Formula & System & Functional & Remark & Average O–Ge bond length (2 bonds of the defect O, 64-site supercell, single k-point) [angstrom] & Average S–Ge bond length (2 bonds of the defect S, 64-site supercell, single k-point) [angstrom] \\
\hline
diamond-cubic germanium & O-S pair (O_i–S_Ge), defect charge +1, Cs point symmetry, lattice constants taken from experiment & RPBE & the cell may be too small & 1.793 & 2.407 \\